DFT results

We ran DFT-r2SCAN on Cl substituting for Sc at the coincidence interface of Al3Sc(111) with Si-terminated 3C-SiC(111) (substituting on the most compressed Sc site, one solute atom per 1.16 nm², matched at 4:13 surface cells, rotated by 13.9°, SiC strained by 4.1% and 4.1%) (remark: not checked against measurements; an idealized interface, with no sites tried inside the SiC) and found that its energy of the segregated solute minus that of the solute on a substitutional site in bulk Al$_3$Sc is -2.48 eV.

When Cu substituting for Al at the coincidence interface of Al3Sc(111) with two sheets of graphene (substituting on the most compressed Al site, one solute atom per 0.87 nm², matched at 3:16 surface cells, rotated by 30°, graphene strained by 1.8% and 1.8%) is calculated with r²SCAN+rVV10 (remark: not checked against measurements; an idealized interface, with no sites tried inside the graphene), the energy of the segregated solute minus that of the solute on a substitutional site in bulk Al$_3$Sc is 0.46 eV.

When Sc-site Ta at the [001] symmetric tilt Σ5 (310) boundary in the L1₂ intermetallic Al$_3$Sc (solute on the Sc site 1.9 Å away from the interface plane, boundary area of 1.06 nm² per solute atom) is calculated with DFT-r2SCAN (remark: not checked against measurements), the energy of the segregated solute minus that of the solute on a substitutional site in bulk Al$_3$Sc is -0.21 eV.